At the r2SCAN level, vacancy-mediated diffusion of substitutional Ag paired with a vacancy on the Ru sublattice along the Σ3 (112)[11̄0] symmetric tilt boundary of CsCl-type RuAl (remark: not checked against measurements) shows a ΔE_seg (reference: same defect in bulk RuAl, negative = segregation favored) of -0.66 eV.